DFT results

Sn₄BN₃ (Pm3̄m) was studied in mBEEF, where its formation energy equals 0.63 eV per atom.

YNi₄Cu (F4̄3m) was studied in GGA-PBEsol, where its formation energy equals -0.27 eV per atom.